PW91 predicts that a (100) slab of orthorhombic Cs2Se3 [No. 36] (t_film = 12.2 Å) (remark: doubtful: it includes the strain energy of another functional's geometry) has a surface energy of 0.15 J/m².
SevenNet-l3i5+D3(BJ) (machine-learned potential) gives the neutral Si_{i} defect in trigonal ordered Ge0.5Si0.5C [No. 156] (supercell size: 36 atoms, reference: pure elements) a formation energy of 4.63 eV.